First-principles data

Task: estimate the LAK result for In2YAlN4 [I-4].
Answer: calculated smallest direct gap 2.261 eV